| crystal | symmetry | functional | volume [Å³/atom] |
|---|---|---|---|
| orthorhombic KLiSn | Cmcm, no. 63 | r2SCAN | 37.7 |